DFT results

tetragonal Cs2CuAuI6 (I4/mmm) / r²SCAN+rVV10 / electron density of states mass: 2.1 m_e / effective density of conduction states at 300 K: 7.8e+19 per cm³ / distance to the next conduction band: 1.94 eV / hole mass: 0.36 m_e / hole density of states mass: 1.5 m_e / effective density of valence states at 300 K: 4.4e+19 per cm³
CuFeV4O12 (C2) / r²SCAN+U / electron density of states mass: 5.1 m_e / effective density of conduction states at 300 K: 2.9e+20 per cm³ / distance to the next conduction band of its spin: 0.05 eV / hole mass: 30 m_e / hole density of states mass: 15 m_e / effective density of valence states at 300 K: 1.5e+21 per cm³
PbBi2Nb2O9 (Cmc21) / DFT (r2SCAN) / electron density of states mass: 2.5 m_e / effective density of conduction states at 300 K: 1e+20 per cm³ / distance to the next conduction band: 0.01 eV / hole mass: 1.6 m_e / hole density of states mass: 3.7 m_e / effective density of valence states at 300 K: 1.8e+20 per cm³
trigonal TlNO2 (P3121) / DFT (r2SCAN) / electron density of states mass: 1.2 m_e / effective density of conduction states at 300 K: 3.2e+19 per cm³ / distance to the next conduction band: 0.39 eV / hole mass: 2.9 m_e / hole density of states mass: 7.5 m_e / effective density of valence states at 300 K: 5.2e+20 per cm³
cubic Cs2ZnMnF6 (Fm-3m) / r²SCAN+U / electron density of states mass: 0.47 m_e / effective density of conduction states at 300 K: 8e+18 per cm³ / distance to the next conduction band of its spin: 1.34 eV / hole mass: 1.6 m_e / hole density of states mass: 3.1 m_e / effective density of valence states at 300 K: 1.3e+20 per cm³
hexagonal SrReH9 (P63/mmc) / DFT (r2SCAN) / electron density of states mass: 1.4 m_e / effective density of conduction states at 300 K: 4.3e+19 per cm³ / distance to the next conduction band: 0.70 eV / hole mass: 1.0 m_e / hole density of states mass: 1.6 m_e / effective density of valence states at 300 K: 4.9e+19 per cm³
CoGaTeO6 (C2/c) / r²SCAN+U / electron density of states mass: 8.4 m_e / effective density of conduction states at 300 K: 6.1e+20 per cm³ / distance to the next conduction band of its spin: 0.38 eV / hole mass: 4.5 m_e / hole density of states mass: 8.1 m_e / effective density of valence states at 300 K: 5.7e+20 per cm³
orthorhombic AgZnCo2F8 (Cmmm) / r²SCAN+U / electron density of states mass: 12 m_e / effective density of conduction states at 300 K: 1.1e+21 per cm³ / distance to the next conduction band of its spin: 3.22 eV / hole mass: 12 m_e / hole density of states mass: 15 m_e / effective density of valence states at 300 K: 1.5e+21 per cm³
Cm2GeCl2 (P-3m1) / r²SCAN+rVV10 / electron density of states mass: 0.68 m_e / effective density of conduction states at 300 K: 1.4e+19 per cm³ / distance to the next conduction band of its spin: 0.14 eV / hole mass: 1.3 m_e / hole density of states mass: 2.6 m_e / effective density of valence states at 300 K: 1.1e+20 per cm³
monoclinic Na3La2PrTe6 (C2/m) / r²SCAN+rVV10 / electron density of states mass: 1.2 m_e / effective density of conduction states at 300 K: 3.4e+19 per cm³ / distance to the next conduction band: 0.23 eV / hole mass: 0.94 m_e / hole density of states mass: 2.6 m_e / effective density of valence states at 300 K: 1.1e+20 per cm³
SrZnSn(PO4)2 (P-1) / DFT (r2SCAN) / electron density of states mass: 5.6 m_e / effective density of conduction states at 300 K: 3.3e+20 per cm³ / distance to the next conduction band: 0.40 eV / hole mass: 3.7 m_e / hole density of states mass: 7.2 m_e / effective density of valence states at 300 K: 4.9e+20 per cm³
monoclinic Ti2(PO4)2(SO4) (Cc) / DFT (r2SCAN) / electron density of states mass: 12 m_e / effective density of conduction states at 300 K: 1e+21 per cm³ / distance to the next conduction band: 0.00 eV / hole mass: 3.6 m_e / hole density of states mass: 3.7 m_e / effective density of valence states at 300 K: 1.8e+20 per cm³
tetragonal (NH4)2VO(P2O7) (P4bm) / r²SCAN+U+rVV10 / electron density of states mass: 29 m_e / effective density of conduction states at 300 K: 3.9e+21 per cm³ / distance to the next conduction band of its spin: 0.00 eV / hole mass: 6.0 m_e / hole density of states mass: 8.2 m_e / effective density of valence states at 300 K: 5.9e+20 per cm³
Rb3OsH7 (Fmm2) / DFT (r2SCAN) / electron density of states mass: 1.2 m_e / effective density of conduction states at 300 K: 3.2e+19 per cm³ / distance to the next conduction band: 0.18 eV / hole mass: 24 m_e / hole density of states mass: 30 m_e / effective density of valence states at 300 K: 4.1e+21 per cm³
4H-ZnS / DFT (r2SCAN) / electron density of states mass: 0.20 m_e / effective density of conduction states at 300 K: 2.3e+18 per cm³ / distance to the next conduction band: 0.88 eV / hole mass: 1.1 m_e / hole density of states mass: 1.8 m_e / effective density of valence states at 300 K: 6e+19 per cm³ [measured: ZnS (phase not stated): hole mass = 0.58 m_e (300 K, zincblende and wurtzite not distinguished)]
cubic Cs3AlH6 (Fm-3m) / DFT (r2SCAN) / electron density of states mass: 0.99 m_e / effective density of conduction states at 300 K: 2.5e+19 per cm³ / distance to the next conduction band: 1.18 eV / hole mass: 1.3 m_e / hole density of states mass: 9.6 m_e / effective density of valence states at 300 K: 7.5e+20 per cm³
monoclinic NaScB2O5 (P21/c) / DFT (r2SCAN) / electron density of states mass: 15 m_e / effective density of conduction states at 300 K: 1.5e+21 per cm³ / distance to the next conduction band: 0.00 eV / hole mass: 12 m_e / hole density of states mass: 14 m_e / effective density of valence states at 300 K: 1.4e+21 per cm³
double perovskite Pr2CoTiO6 / r²SCAN+U / electron density of states mass: 4.7 m_e / effective density of conduction states at 300 K: 2.5e+20 per cm³ / distance to the next conduction band of its spin: 0.00 eV / hole mass: 5.9 m_e / hole density of states mass: 10 m_e / effective density of valence states at 300 K: 8.1e+20 per cm³
orthorhombic Fr3H2F (Immm) / r²SCAN+rVV10 / electron density of states mass: 2.1 m_e / effective density of conduction states at 300 K: 7.6e+19 per cm³ / distance to the next conduction band: 0.51 eV / hole mass: 1.2 m_e / hole density of states mass: 2.5 m_e / effective density of valence states at 300 K: 9.7e+19 per cm³
triclinic C10H10N4O2 (P-1) / r²SCAN+rVV10 / electron density of states mass: 10 m_e / effective density of conduction states at 300 K: 7.9e+20 per cm³ / distance to the next conduction band: 0.00 eV / hole mass: 11 m_e / hole density of states mass: 11 m_e / effective density of valence states at 300 K: 8.7e+20 per cm³
tetragonal AgCu2PSe4 (I-42m) / DFT (r2SCAN) / electron density of states mass: 0.10 m_e / effective density of conduction states at 300 K: 8.4e+17 per cm³ / distance to the next conduction band: 0.98 eV / hole mass: 0.55 m_e / hole density of states mass: 0.72 m_e / effective density of valence states at 300 K: 1.5e+19 per cm³
monoclinic C14H10Br2Cu2N4 (C2/c) / r²SCAN+rVV10 / electron density of states mass: 8.9 m_e / effective density of conduction states at 300 K: 6.7e+20 per cm³ / distance to the next conduction band: 0.00 eV / hole mass: 26 m_e / hole density of states mass: 15 m_e / effective density of valence states at 300 K: 1.4e+21 per cm³
CsSrNbSe4 (P21/m) / r²SCAN+rVV10 / electron density of states mass: 1.8 m_e / effective density of conduction states at 300 K: 6.1e+19 per cm³ / distance to the next conduction band: 0.22 eV / hole mass: 1.1 m_e / hole density of states mass: 2.8 m_e / effective density of valence states at 300 K: 1.2e+20 per cm³
C5H7Br2ClN2O (P21/c) / r²SCAN+rVV10 / electron density of states mass: 6.9 m_e / effective density of conduction states at 300 K: 4.5e+20 per cm³ / distance to the next conduction band: 0.00 eV / hole mass: 2.5 m_e / hole density of states mass: 3.9 m_e / effective density of valence states at 300 K: 2e+20 per cm³
monoclinic Na2CeNpTe4 (P2/m) / r²SCAN+rVV10 / electron density of states mass: 0.96 m_e / effective density of conduction states at 300 K: 2.4e+19 per cm³ / distance to the next conduction band of its spin: 0.00 eV / distance to the conduction bottom of the other spin: 0.35 eV / hole density of states mass: 19 m_e / effective density of valence states at 300 K: 2e+21 per cm³
orthorhombic CsTmSiS4 (P212121) / r²SCAN+rVV10 / electron density of states mass: 2.8 m_e / effective density of conduction states at 300 K: 1.2e+20 per cm³ / distance to the next conduction band: 0.00 eV / hole mass: 2.3 m_e / hole density of states mass: 5.2 m_e / effective density of valence states at 300 K: 2.9e+20 per cm³
monoclinic Na2Cr2PuS6 (C2/m) / DFT (r2SCAN) / electron density of states mass: 4.0 m_e / effective density of conduction states at 300 K: 2e+20 per cm³ / distance to the next conduction band of its spin: 0.34 eV / distance to the conduction bottom of the other spin: 1.25 eV / hole mass: 4.3 m_e / hole density of states mass: 6.5 m_e
rhombohedral SrMn3(CO3)4 (R32) / r²SCAN+U / electron density of states mass: 2.6 m_e / effective density of conduction states at 300 K: 1e+20 per cm³ / distance to the next conduction band of its spin: 0.07 eV / hole mass: 7.1 m_e / hole density of states mass: 8.3 m_e / effective density of valence states at 300 K: 6e+20 per cm³
orthorhombic BiCl3 (Pnma) / r²SCAN+rVV10 / electron density of states mass: 1.9 m_e / effective density of conduction states at 300 K: 6.4e+19 per cm³ / distance to the next conduction band: 0.00 eV / hole mass: 2.1 m_e / hole density of states mass: 4.7 m_e / effective density of valence states at 300 K: 2.5e+20 per cm³
trigonal LiCaCrF6 (P-31c) / r²SCAN+U / electron density of states mass: 20 m_e / effective density of conduction states at 300 K: 2.2e+21 per cm³ / distance to the next conduction band of its spin: 0.00 eV / distance to the conduction bottom of the other spin: 0.81 eV / hole mass: 34 m_e / hole density of states mass: 28 m_e
monoclinic SrHoAgTe3 (P21/m) / r²SCAN+rVV10 / electron density of states mass: 0.58 m_e / effective density of conduction states at 300 K: 1.1e+19 per cm³ / distance to the next conduction band: 0.36 eV / hole mass: 0.54 m_e / hole density of states mass: 0.87 m_e / effective density of valence states at 300 K: 2e+19 per cm³
monoclinic C5H4N2O7U (P21/c) / r²SCAN+rVV10 / electron density of states mass: 41 m_e / effective density of conduction states at 300 K: 6.5e+21 per cm³ / distance to the next conduction band: 0.00 eV / hole mass: 14 m_e / hole mass within layers: 15 m_e / hole density of states mass: 7.4 m_e